Simulation summary

DFT-PBEsol run on NH2/H-terminated AlN(10-10) (one NH2 on each surface Al, one H on each surface N), band of the rock of NH2 bonded to Al (mixed with the Al-N stretch of NH2 bonded to Al; motion of the slab's own bonds; 4 modes per cell) at the reacting site before the step N-H* + Hf(NEtMe)4 → N-Hf(NEtMe)3* + HNEtMe, 0.9 nm² cell (remark: not checked against measurements; less sure, as it couples to atoms that were held) finished: infrared intensity I_⊥ (per cell, field perpendicular to the surface plane) = 59 km/mol
DFT-PBEsol run on otherwise H-covered Ge(001)-2×1, with its top layer of Si, band of the Si-H stretch of SiH bonded to Cl and two Ge (one mode per cell) at the reacting site before the step Cl* + H* → HCl(g) (with both atoms from the first of two neighbouring top atoms that aren't dimerised (SiH-Cl and SiH-H); each site atom also has an outer H), 2.6 nm² cell (remark: not checked against measurements) finished: infrared intensity I_⊥ (per cell, field perpendicular to the surface plane) = 0.2 km/mol
DFT-PBEsol run on SiO2(101) (α-cristobalite, 4.9 single silanols/nm²), band of the rock of CH3 bonded to Si (mixed with the antisymmetric Si-C stretch of CH3 bonded to Si; the 4th highest in wavenumber of 4 such; one mode per cell) at the reacting site after the step O-H* + SiMe3Cl → O-SiMe2Cl* + CH4, 1.6 nm² cell (remark: not checked against measurements; the product may have lower forms) finished: infrared intensity I_⊥ (per cell, field perpendicular to the surface plane) = 0.0 km/mol
rev-vdW-DF2 run on hydroxylated monoclinic HfO2(-111), with 2.3 terminal OH and 2.3 bridging OH per nm², band of the bend of OH bonded to two Hf (the higher in wavenumber of 2 such; 2 modes per cell) at the reacting site before the step O-H* + MoO2Cl2 → O-MoO2Cl* + HCl, 1.3 nm² cell (remark: not checked against measurements) finished: infrared intensity I_⊥ (per cell, field perpendicular to the surface plane) = 1.4 km/mol
r2SCAN+rVV10 run on hydroxylated rutile SnO2(110), with 4.7 terminal OH and 4.7 bridging OH per nm², band of the O-H stretch of weakly hydrogen-bonded OH bonded to Sn (6 modes per cell), 1.3 nm² cell (remark: not checked against measurements) finished: infrared intensity I_⊥ (per cell, field perpendicular to the surface plane) = 63 km/mol
r2SCAN+rVV10 run on pristine W(110), band of the in-plane vibration of H bonded to three W (mixed with the up-and-down vibration of H bonded to three W; the higher in wavenumber of 2 such; 2 modes per cell) at the reacting site after the step H2 → H* + H* (H2 dissociates at a bond to H), 1.1 nm² cell (remark: not checked against measurements; the product may have lower forms) finished: infrared intensity I_⊥ (per cell, field perpendicular to the surface plane) = 0.0 km/mol
r2SCAN+rVV10 run on clean Si0.25Ge0.75(001)-2×1, band of the antisymmetric deformation of SiH3 bonded to Si (2 modes per cell) at the reacting site after the step SiH4(g) → SiH3* + H* (at the two atoms of one dimer (bare Si and bare Si)), 2.5 nm² cell (remark: not checked against measurements; this method's intensities are noisy on Si and Ge, and weak ones by twofold or more; the product may have lower forms) finished: infrared intensity I_⊥ (per cell, field perpendicular to the surface plane) = 2.8 km/mol
r2SCAN+rVV10 run on H-saturated Si(100)-2×1 (two H per dimer, one on each Si), band of the symmetric Mo-O stretch of O bonded to Mo (one mode per cell) at the reacting site after the step Si-H* + MoO2Cl2 → Si-MoO2Cl* + HCl, 1.2 nm² cell (remark: not checked against measurements; this method's intensities are noisy on Si and Ge, and weak ones by twofold or more; the product may have lower forms) finished: infrared intensity I_⊥ (per cell, field perpendicular to the surface plane) = 36 km/mol
DFT-PBEsol run on β-Si3N4(0001) with 6.0 NH2 and 6.0 NH per nm², band of the bend of CH bonded to two C and Hf (the 4th highest in wavenumber of 5 such; 2 modes per cell) at the reacting site after the step N-H* + HfCp(NMe2)3 → N-Hf(C5H5)(NMe2)2* + HNMe2, 1.5 nm² cell (remark: not checked against measurements; the product may have lower forms) finished: infrared intensity I_⊥ (per cell, field perpendicular to the surface plane) = 6.0 km/mol
DFT-PBEsol run on hydroxylated α-Al2O3(0001), with 15.3 bridging OH per nm², band of the Mo-F stretch of F bonded to Mo (mixed with the bend of OH bonded to two Al; the lower in wavenumber of 2 such; one mode per cell) at the reacting site before the step O-H* + O-MoF5* → (O)2MoF4* + HF (earlier: MoF6 binds at O-H and loses F as HF), 1.4 nm² cell (remark: not checked against measurements; less sure, as it couples to atoms that were held) finished: infrared intensity I_⊥ (per cell, field perpendicular to the surface plane) = 10 km/mol
rev-vdW-DF2 run on (0001) face of 4H-SiC with each surface silicon capped by a single hydrogen atom, band of the bend of SiH bonded to three C (10 modes per cell) at the reacting site before the step Si-H* + HfCl4 → Si-HfCl3* + HCl, 1.0 nm² cell (remark: not checked against measurements) finished: infrared intensity I_⊥ (per cell, field perpendicular to the surface plane) = 0.0 km/mol
DFT-PBEsol run on clean Si0.75Ge0.25(001)-2×1, band of the antisymmetric Si-H stretch of SiH3 bonded to Si (one mode per cell) at the reacting site after the step SiH4(g) → SiH3* + H* (at the two atoms of one dimer (bare Si and bare Si)), 2.4 nm² cell (remark: not checked against measurements; the product may have lower forms; rough, from few k-points) finished: sum of the two in-plane components of the infrared intensity per cell = 93 km/mol